DFT results

Formula & Symmetry & Case & Theory & Remark & Result \\
\hline
bismuthinite (Bi$_2$S$_3$) & - & substitutional oxygen impurity at the sulfur site, site 4c at 0.21 0.25 0.31, in the growth that favours it most & r2SCAN+rVV10 with HSE06 band edges & further charges may be stable & E$_f$(q = +4, E$_F$ = E$_{VBM}$) -1.66 eV; E$_f$(q = +2, E$_F$ = E$_{VBM}$) -0.28 eV; E$_f$(q = 0, E$_F$ = E$_{VBM}$) 0.54 eV \\
breyite (CaSiO3) & P-1 & interstitial H, in the growth that favours it most & r2SCAN with HSE06 band edges & - & E$_f$(q = +1, E$_F$ = E$_{VBM}$) -2.05 eV; E$_f$(q = 0, E$_F$ = E$_{VBM}$) 3.21 eV; E$_f$(q = -1, E$_F$ = E$_{VBM}$) 6.57 eV \\
InAlP2 & P-4m2 & Ce on In's site, in the growth that favours it most & r2SCAN with HSE06 band edges & - & E$_f$(q = +1, E$_F$ = E$_{VBM}$) 1.89 eV; E$_f$(q = 0, E$_F$ = E$_{VBM}$) 2.29 eV; E$_f$(q = -1, E$_F$ = E$_{VBM}$) 4.85 eV; E$_f$(q = -2, E$_F$ = E$_{VBM}$) 7.58 eV \\
CdZn$_4$Se$_5$ & R3m, rhombohedral & cadmium vacancy, in the growth that favours it most & r2SCAN with HSE06 band edges & further charges may be stable & E$_f$(q = +2, E$_F$ = E$_{VBM}$) 1.48 eV; E$_f$(q = +1, E$_F$ = E$_{VBM}$) 1.48 eV; E$_f$(q = -1, E$_F$ = E$_{VBM}$) 1.56 eV; E$_f$(q = -2, E$_F$ = E$_{VBM}$) 2.67 eV \\